{"compound": "Si (Fd-3m) doped with 0.463 at.% substitutional Ga (2.3×10²⁰ cm⁻³)", "system": "periodic array of neutral dopants, at the undoped r2SCAN lattice, no spin-orbit coupling", "method": "LAK on r2SCAN geometries", "remark": "not checked against measurements", "Fermi level below the valence band edge (undoped host with as many holes in jellium) [eV]": 0.117}
{"compound": "Be-doped InAs (F-43m, 5.6×10²⁰ cm⁻³, 3.12% of In sites substituted)", "system": "periodic array of neutral dopants, at the undoped r2SCAN+rVV10 lattice, no spin-orbit coupling", "method": "LAK on r2SCAN geometries", "remark": "not checked against measurements", "Fermi level below the valence band edge [eV]": 0.169, "Fermi level below the conduction band edge [eV]": 0.773}
{"compound": "In-doped SiGe (F-43m, 3.7×10²⁰ cm⁻³, 1.56% of Si sites substituted)", "system": "ordered alloy, periodic array of neutral dopants, at the undoped r2SCAN lattice, no spin-orbit coupling", "method": "TASK on r2SCAN geometries", "remark": "not checked against measurements", "Fermi level below the valence band edge [eV]": 0.201, "Fermi level below the conduction band edge [eV]": 1.214}
{"compound": "3C-SiC (F-43m) with B on 3.7% of the Si sites (1.8×10²¹ cm⁻³)", "system": "periodic array of neutral dopants, at the undoped r2SCAN lattice, no spin-orbit coupling", "method": "TASK on r2SCAN geometries", "remark": "not checked against measurements", "Fermi level below the valence band edge [eV]": 0.207, "Fermi level below the conduction band edge [eV]": 2.159}